r²SCAN+rVV10 predicts that Ba₂CrTe₃ in Pnma has a saturation magnetic polarisation J_s of 0.22 T and a spin polarization of the density of states at the Fermi level of 100 %.
r2SCAN meta-GGA gives Y3Fe8Co in R-3m a Fe–Fe nearest-neighbor distance of 2.46 Å, a Fe–Co nearest-neighbor distance of 2.55 Å and an Y–Fe nearest-neighbor distance of 2.98 Å.